CaLa$_2$Mg (space group Fm-3m)
functional: DFT (PBEsol)
bulk modulus: 30 GPa